First-principles data

Crystal & Space group & Case & Functional & Semilocal ionisation potential IP = E_vac − EV [eV] & Semi-local DFT electron affinity (EA) [eV] \\
\hline
Zn₂BeTe₃ & Imm2 & (100)-oriented surface & DFT-r2SCAN & 5.35 & 3.00 \\